GGA-PBEsol gives perovskite KTaO3 ((110) film at -2% biaxial strain, space group Amm2, pseudocubic axes a ≤ b, single domain at 0 K and fixed strain) (remark: the same calculation in r2SCAN+rVV10 missed its lab check; functionals disagree on whether it's polar; seems to include a switch that may be irreversible; the cell is polar, so this may be a frozen ferroelectric's response; r2SCAN+rVV10 missed a lab check of how strain shifts anatase's soft mode; the soft mode is very sensitive to the pseudopotentials) a polarization induced by 1 MV/cm (normal to the film, in the softer sense) of 24.83 μC/cm² and an energy density stored at 1 MV/cm (normal to the film, in the softer sense) of 4.91 J/cm³.